Computed values

r²SCAN+rVV10 gives the reaction Si-O + H2 → Si-H + H-O of one molecule with one Si-O bond in organosilica glass (SiCOH) with Si:CH3 = 3:2 (model composition Si27C18O45H54) (for one representative 1.61 Å Si–O bond, attacked Si coordinated by 4 O, leaving O by 2 Si, Si–O–Si angle 145°) (remark: this method missed its lab check on reaction energies; the glass is a bond-switching model) a free energy change of the reaction at 25 °C with every gaseous species at 1 bar of 1.84 eV, a free energy change of the reaction at 400 °C with every gaseous species at 1 bar of 2.32 eV and a free energy change of the reaction at 900 °C with every gaseous species at 1 bar of 2.95 eV.